DFT results

Formula  System  Theory  Remark  Computed mean energy of the minority-spin impurity band in the gap (above the valence band edge) [eV]  Computed bottom of the minority-spin impurity band in the gap (above the valence band edge) [eV]  Computed top of the minority-spin impurity band in the gap (above the valence band edge) [eV]  Filling of the minority-spin impurity band in the gap [%]  Share on P of the minority-spin impurity band in the gap [%]  Share on P's neighbors of the minority-spin impurity band in the gap [%]
HfS2 (P-3m1) with P on 1.04% of the S sites (3.1×10²⁰ cm⁻³)  bulk layered crystal, periodic array of neutral dopants, at the undoped r2SCAN+rVV10 lattice, no spin-orbit coupling  r2SCAN on r2SCAN+rVV10 geometries  not checked against measurements  0.50  0.47  0.53  0.0  32  20